Simulation summary

| Crystal | Symmetry | System | Method | Remark | Substitutional energy [eV] |
|---|---|---|---|---|---|
| Ga$_2$Te$_5$ | #87 | Ga-site Ag, 1 of 8 replaced | r²SCAN+rVV10 | doubtful: it includes the strain energy of another functional's geometry | 2.01 |
| Hf$_2$Zr$_2$VS$_{10}$ | #12 | Zr-site Ti, 1 of 4 replaced | r²SCAN+D3(BJ) | - | 0.95 |
| α-Nb$_2$C | #62 | C-site Si, 1 of 8 replaced | PBEsol | - | 2.99 |
| SrPt$_2$GaAl | #119 | Pt-site Cu, 1 of 10 replaced | PBEsol | - | 1.59 |
| 1T-SnSe$_2$ | - | Sn-site Na, 1 of 9 replaced | rVV10 | - | 0.53 |
| TiNbWAl$_5$ | #123 | Al-site Zn (next to 6 Al, 2 Nb, 2 Ti and 2 W), 1 of 20 replaced | rev-vdW-DF2 | doubtful: it includes the strain energy of another functional's geometry | 0.18 |
| SrHfPt | P4/nmm | Sc substituting for Hf, 1 in 8 | r²SCAN | - | -0.24 |
| Cd5HgS6 | P2 | Bi substituting for S (next to 4 Cd), 1 in 12 | PBEsol | - | 2.75 |
| Cu$_2$Al$_3$ | #164 | Al-site Nb (11-fold site), 1 of 18 replaced | LDA | doubtful: it includes the strain energy of another functional's geometry | 0.95 |
| chalcopyrite AgAlS$_2$ | - | Ag-site Na, 1 of 10 replaced | r²SCAN | - | -1.90 |
| Ti$_4$GaC$_2$S | #187 | Ga-site Hg, 1 of 4 replaced | PET-OMat-S (machine-learned potential) | - | 0.89 |
| Ba$_2$CaBiO$_6$ | #148 | Ca-site Na, 1 of 4 replaced | r²SCAN | - | 5.43 |
| Fe$_5$Pt$_3$ | #65 | Pt-site Pd (next to 8 Fe and 4 Pt), 1 of 12 replaced | r²SCAN+rVV10 | - | 0.34 |
| CeRhIn$_5$ | #123 | Rh-site Au, 1 of 4 replaced | MACE-MPA-0 (machine-learned potential) | - | 0.71 |
| ScTe | #194 | Sc-site Pb, 1 of 16 replaced | PBEsol | - | 2.68 |
| MnPd6In | P4/mmm | Tl substituting for In, 1 in 4 | HSE06 | - | 0.96 |
| SrCaS$_2$O$_8$ | #164 | O-site F (1-fold site), 1 of 24 replaced | HSE06 | - | 1.59 |
| Hg$_5$ZnS$_3$Se$_3$ | #156 | Se-site Sb (site 1 of 3), 1 of 9 replaced | vdW-DF-cx | doubtful: it includes the strain energy of another functional's geometry | 1.33 |
| GaAl$_6$P$_3$As$_4$ | #12 | Al-site Zn (next to 5 As and 1 P), 1 of 18 replaced | PET-OMAD-S (machine-learned potential) | - | 0.66 |
| Ca$_2$Bi$_2$O$_7$ | #74 | Bi-site As (site 1 of 2), 1 of 8 replaced | r²SCAN | - | -1.18 |
| B2 CoFe | - | Fe-site Cd, 1 of 16 replaced | MS-PBEl | doubtful: it includes the strain energy of another functional's geometry | 1.34 |
| L12 Au$_3$Cu | - | Cu-site Hf, 1 of 8 replaced | PBEsol | - | -1.39 |
| C40 MoSi$_2$ | - | Si-site Br, 1 of 18 replaced | r²SCAN+rVV10 | - | 5.30 |
| Mg$_3$TiZn$_8$ | #156 | Mg-site Sn (next to 4 Mg and 12 Zn), 1 of 9 replaced | PBEsol | - | 0.49 |